Computed values

Task: estimate the ωB97M-V//ωB97X-D3(BJ) result for gaseous IrCp(CO)(PMe3) (name: carbonyl(cyclopentadienyl)(trimethylphosphine)iridium) (remark: the ion is at best metastable).
Answer: Ir 5d share of the extra electron's orbital in the relaxed anion 31 %, C 2p share of the extra electron's orbital in the relaxed anion 30 %, P 3p share of the extra electron's orbital in the relaxed anion 10 %, P 3s share of the extra electron's orbital in the relaxed anion 6 %, Ir 6s share of the extra electron's orbital in the relaxed anion 6 % and O 2p share of the extra electron's orbital in the relaxed anion 5 %

Task: estimate the r2SCAN on r2SCAN+rVV10 geometries result for a C atom (bonded to 3 H and N; one of 10 alike) of intact adsorbed Ta(NMe2)5 on (0001) face of ruthenium with 25% of its hcp hollows filled by oxygen in a 2×2 superstructure (adsorption density 0.99 nm⁻²).
Answer: Bader charge of C (ground state) 0.40 e and range of the initial-state C 1s shifts over the like atoms (highest less lowest) 0.71 eV

Task: estimate the r2SCAN molecular dynamics result for the recoil ejection of H from the surface of Si(100)-(2×1):H with one H per dimer Si atom (kick 25° from the outward normal at a random open azimuth to the H atom, which has 1 H-Si bond to the surface and is outermost, 1.18 nm² cell at 0 K, one trajectory after a recoil of 3.866 eV).
Answer: force pulling the H back (at 2.46 fs) 2.80 eV/Å, force pulling the H back (at 5.25 fs) 2.17 eV/Å, force pulling the H back (at 10.78 fs) 0.53 eV/Å, force pulling the H back (at 18.32 fs) 0.16 eV/Å and force pulling the H back (at 27.14 fs) 0.05 eV/Å

Q: What does RPBE on r2SCAN geometries give for an extra Cu atom in amorphous TiB2 (relaxed from the largest voids, mean over sites) (remark: the same calculation in r2SCAN missed its lab check; a learned potential made the glass; the glass settled further at some sites; other atoms move most in some hops; single hops understate the barrier to diffusion)?
A: The barrier of the easiest single hop is 1.69 eV and the solution energy at the easiest hop's saddle (against bulk Cu) is 1.74 eV.

Task: estimate the RPBE//rev-vdW-DF2 result for bond scission in adsorbed WO(N(CH₃)₂) yielding the adsorbates WO and N(CH₃)₂ on the W(110) facet (remark: this method puts whole depositions too far uphill).
Answer: reaction energy (each species adsorbed separately) 0.88 eV

Task: estimate the transition-state theory on rev-vdW-DF2//r2SCAN+rVV10 result for the reaction O-H* + HfCl4 → O-HfCl3* + HCl at a full inhibitor layer of (dimethylamino)trimethylsilane (bound by SiMe3(NMe2) + H* → SiC3H9* + C2H7N; 3.4 per nm²) on a-InGaZnO₄ (6.9 OH/nm²) (1.16 nm² periodic slab, gas held at 10 Pa) (remark: not checked against measurements; from a constrained structure, not a true saddle; one patch of a glass that a learned potential made; the slab has a lower form; the true top may be higher; with estimated vibrations).
Answer: Arrhenius activation energy of the reaction from the adsorbed state (250 °C) 1.63 eV, log10 of the rate constant of the reaction from the adsorbed state in s⁻¹ (250 °C) -5.2 and log10 of the reaction probability per collision (250 °C) -19.6

Q: What does optB88-vdW//rev-vdW-DF2 give for the reaction Zr(cyclo[CCHCHCHCH])(N(CH3)2)3* → Zr(N(CH3)2)3* + cyclo[CCHCHCHCH]* on Si-terminated ZrSi2(021) (axes c < a < b) (remark: the same calculation in rev-vdW-DF2 missed its lab check)?
A: The activation barrier from the adsorbed reactant is 1.21 eV.

Task: estimate the ωB97M-V/SMD//B3LYP-D4 result for the aqueous cleavage of the Si-Si bond of SiH2-SiH2 in the ring SiH2(SiH2)5 (a cluster model of amorphous silicon) by water (3 further explicit waters, in pure water, associative path) (remark: this method missed its lab check).
Answer: gas-phase electronic part of the Gibbs energy barrier at 25 °C 130.4 kJ/mol, continuum solvation part of the Gibbs energy barrier at 25 °C -45.5 kJ/mol, zero-point part of the Gibbs energy barrier at 25 °C 0.3 kJ/mol, thermal enthalpy part of the Gibbs energy barrier at 25 °C -0.2 kJ/mol and entropic (-TΔS) part of the Gibbs energy barrier at 25 °C 45.1 kJ/mol